Computed values

Q: What does r2SCAN ΔSCF on r2SCAN+rVV10 geometries give for a Ru atom (in C7H9Ru; bonded to 5 C, and to O and 3 Ir of the surface) of the adsorbed product of the step Ru(EtCp)2 → Ru(EtCp)* + EtCp* on (2×2)-O_fcc/Ir(111) at θ_O = 0.25 (0.98 nm⁻² coverage) (remark: not checked against measurements; the product may have lower forms; less sure for a transition metal in a compound)?
A: The core-level Ru 3d5/2 binding-energy shift (relative to Ru bonded to 10 C in gaseous Ru(EtCp)2, after adding the adsorbate-free surface's work function) is 0.20 eV, the initial-state part of the Ru 3d5/2 shift (relative to Ru bonded to 10 C in gaseous Ru(EtCp)2, after adding the adsorbate-free surface's work function) is 3.04 eV and the final-state (screening) part of the Ru 3d5/2 shift (relative to Ru bonded to 10 C in gaseous Ru(EtCp)2, after adding the adsorbate-free surface's work function) is -2.84 eV.

Task: estimate the PBEsol ΔSCF on r2SCAN+rVV10 geometries result for a surface Ru atom (bonded to 6 Al and 4 Ru, and to 2 C of the adsorbate; 0.2 Å above the adsorbate-free surface's top heavy atom) beside intact adsorbed CoCp2 on bare RuAl(110) (coverage 1.00 per nm²) (remark: its lab check passed, but had no case like this; partly dissociated, with a bond stretched by over 18%; may be in another magnetic state; at best metastable, as a reacted form is lower).
Answer: E_B(Ru 3d5/2) − E_B(substrate Ru 3d5/2) 0.32 eV

Q: What does r2SCAN ΔSCF on r2SCAN+rVV10 geometries give for a Ru atom (in a molecule with no bond to the surface; bonded to 10 C) of intact adsorbed RuCp2 on hydroxylated α-Al2O3(0001) slab carrying 15.3 bridging OH groups per square nanometer of surface (0.73 nm⁻² coverage) (remark: not checked against measurements; less sure for a transition metal in a compound)?
A: The core-level Ru 3d5/2 binding-energy shift (relative to Ru bonded to 10 C in gaseous RuCp2) is -0.83 eV, the initial-state part of the Ru 3d5/2 shift (relative to Ru bonded to 10 C in gaseous RuCp2) is -0.10 eV and the final-state (screening) part of the Ru 3d5/2 shift (relative to Ru bonded to 10 C in gaseous RuCp2) is -0.73 eV.

Task: estimate the HSE06 ΔSCF on r2SCAN+rVV10 geometries result for a Ru atom (bonded to 7 C, and to N and Si of the surface) of intact adsorbed Ru(EtCp)2 on pristine β-Si3N4(0001) (0.67 nm⁻² coverage) (remark: not checked against measurements; the surface is metastable, as it has a lower form; partly dissociated, with a bond stretched by over 18%; less sure for a transition metal in a compound).
Answer: core-level Ru 3d5/2 binding-energy shift (relative to Ru bonded to 10 C in gaseous Ru(EtCp)2) 1.05 eV

Q: What does PBEsol ΔSCF on r2SCAN+rVV10 geometries give for a Ru atom (bonded to 7 C, and to 3 Pd of the surface) of intact adsorbed Ru(EtCp)2 on clean (111) surface of palladium (0.95 nm⁻² coverage) (remark: not checked against measurements; partly dissociated, with a bond stretched by over 18%; less sure for a transition metal in a compound)?
A: The core-level Ru 3d5/2 binding-energy shift (relative to Ru bonded to 10 C in gaseous Ru(EtCp)2, after adding the adsorbate-free surface's work function) is -0.26 eV.

Q: What does RPBE ΔSCF on r2SCAN+rVV10 geometries give for a Ru atom (bonded to 4 O) of intact adsorbed RuO4 on (111) face of TiN with NH filling all positions of the missing next nitrogen layer (1.08 nm⁻² coverage) (remark: not checked against measurements; an idealized termination; a bond of the surface opens; less sure for a transition metal in a compound)?
A: The XPS chemical shift of Ru 3d5/2 vs. Ru bonded to 4 O in RuO4(g) (adsorbate-free surface work function added) is -9.92 eV.